Simulation summary

optPBE-vdW run on Si5C (P3m1) finished: lowest optical phonon at the zone centre (negative if imaginary) = 105.7 cm⁻¹
HSE06 hybrid DFT run on Sn2AuNi2 (No. 156), under 9 GPa finished: lowest optical phonon at the zone centre (negative if imaginary) = 84.67 cm⁻¹
HSEsol run on ordered Al0.5In0.5P0.25As0.25Sb0.5 (No. 42), under uniaxial strain of +1% in the [100] direction finished: lowest optical phonon at the zone centre (negative if imaginary) = 64.59 cm⁻¹
HSE06 hybrid DFT run on GaB3N4 (No. 6), in the ScB3N4 lattice finished: lowest optical phonon at the zone centre (negative if imaginary) = 204.4 cm⁻¹
r2SCAN meta-GGA run on GaAlB2As4 (Cm) finished: lowest optical phonon at the zone centre (negative if imaginary) = 79.19 cm⁻¹
GGA-PBEsol run on Ir2Ni (P-3m1), +2% uniaxial strain along [11-20] finished: lowest optical phonon at the zone centre (negative if imaginary) = 96.30 cm⁻¹
r2SCAN+D3(BJ) run on PtO2 (P63mc), +1% biaxial strain in the (0001) plane finished: lowest optical phonon at the zone centre (negative if imaginary) = 34.72 cm⁻¹, mean lattice thermal conductivity at 300 K = 271.2 W/(m K), lattice thermal conductivity across the c axis at 300 K = 404.7 W/(m K), mean lattice thermal conductivity at 300 K with a single isotope of each element = 292.4 W/(m K)
r2SCAN meta-GGA run on ordered Hg0.2Zn0.8S0.2Se0.8 (No. 160) finished: lowest optical phonon at the zone centre (negative if imaginary) = 21.84 cm⁻¹, lattice thermal conductivity along the c axis at 300 K = 0.611 W/(m K)
DFT-LDA run on ordered MgSi0.5Sn0.5 (No. 139) finished: lowest optical phonon at the zone centre (negative if imaginary) = 98.12 cm⁻¹
GGA-PBEsol run on InAlPAs (Pmm2), on the lattice of InGaPAs finished: lowest optical phonon at the zone centre (negative if imaginary) = 44.87 cm⁻¹
SevenNet-0 (machine-learned potential) run on VTaSr3O8 (No. 160) finished: lowest optical phonon at the zone centre (negative if imaginary) = -125.1 cm⁻¹
r2SCAN+D3(BJ) run on ordered Hf0.75Ti0.25O2 (No. 12), (001) biaxial strain, ε = -1.6% finished: lowest optical phonon at the zone centre (negative if imaginary) = 74.42 cm⁻¹, mean electronic relative permittivity = 4.942, long-wavelength refractive index (mean over directions) = 2.223